cubic Pb4TeSe3 (Pm-3m); DFT-PBEsol; energy of mixing from PbSe and PbTe in the Fm-3m structure 25.64 meV/atom
tetragonal Pb2TeSe (P4/mmm); PW91 (remark: doubtful: the cell and its end members may not have kept one structure); energy of mixing from PbSe and PbTe in the Fm-3m structure 30.76 meV/atom
cubic Pb4Te3Se (Pm-3m); PW91 (remark: doubtful: the cell and its end members may not have kept one structure); energy of mixing from PbSe and PbTe in the Fm-3m structure 21.67 meV/atom